Simulation summary

Formula & Space group & System & Method & Remark & Result \\
\hline
VSn$_2$PtS$_8$ & P$\bar{3}$m1 & - & HSE06 & - & largest local spin magnetic moment μ$_{spin}$ 1.197 μ_B \\
TaPtSe$_2$Te$_2$ & P$\bar{3}$m1 & - & vdW-DF-cx & doubtful: it includes the strain energy of another functional's geometry & E$_{form}$ -0.33 eV/atom \\
MoW$_5$Ir$_4$Ni$_2$ & Cm & +2.4% (001) biaxial strain & PBEsol & - & volume 14.6 Å^3/atom \\
Ca$_2$Y$_3$LuO$_8$ & Cm & - & PBEsol & doubtful & hole effective mass (harmonic mean over directions) 1.396 mₑ \\